DFT results

With optB88-vdW//r2SCAN+rVV10, we obtain for the reaction HfI4 → HfI3* + I* on clean (110) facet of Mo (surface cell area 1.12 nm²) (remark: not checked against measurements; the path is probably at a poor site) a reaction energy (from the separated reactants to the adsorbed products, with the surface annealed) of -4.69 eV.
Calculations on SiH3SiH2SiH2(a) → SiH3SiH2(a) + SiH2(a), CoSi(100), Co/Si termination with optB88-vdW//rev-vdW-DF2 (remark: not checked against measurements; an adsorbate has partly split) yield a reaction energy (each species adsorbed separately) of 0.09 eV.